TaLaPb2O6 in R-3 / CAM-B3LYP / incompressibility: 93 GPa
W2ZrTa3 in P4/mmm, +2% uniaxial deformation along [001] / PET-OMAD-S (machine-learned potential) (remark: without LO-TO splitting) / top zone-centre optical mode: 180 cm^-1